DFT results

1. Cl1 O1 Tm1 [R-3m]: r2SCAN+rVV10 me* 1.30 m_e
2. Na2TaNbN4 [P2/m]: DFT (r2SCAN) me* 0.70 m_e
3. Lu2 Se4 Sr1 [Pnma]: r2SCAN+rVV10 me* 0.44 m_e
4. cadmium sulphide (CdS) [R3m]: r2SCAN+rVV10 me* 0.16 m_e [observed: CdS (wurtzite, zincblende): electron mass = 0.21 m_e (300 K)]
5. Br6 Hg1 Ru1 [C2/m]: r2SCAN+rVV10 me* 6.00 m_e
6. K3 Nd1 O7 Si2 [P63/mcm]: DFT (r2SCAN) me* 0.59 m_e
7. manganese(III) oxychloride (MnOCl) [P21/m]: r2SCAN+U+rVV10 me* 0.89 m_e
8. Ir1 P1 Te1 [P21/c]: DFT (r2SCAN) me* 0.70 m_e
9. K6IBr3Cl2 [C2/m]: r2SCAN+rVV10 me* 0.40 m_e
10. Mn2SiO4 [Pnma]: r2SCAN+U me* 0.44 m_e
11. ordered RbAuTe0.5Se0.5 [Amm2]: r2SCAN+rVV10 me* 0.58 m_e
12. Bi1 Ga1 Mg1 S4 [Imma]: DFT (r2SCAN) me* 0.24 m_e
13. ordered Rb0.5Li0.5TlCl4 [R32]: r2SCAN+rVV10 me* 0.73 m_e
14. Be1 F5 Ga1 [C2/c]: DFT (r2SCAN) me* 0.68 m_e
15. Ag2 P3 [C2/m]: DFT (r2SCAN) me* 0.24 m_e
16. Ag3 Nb1 Se2 Te2 [Cmm2]: r2SCAN+rVV10 me* 1.20 m_e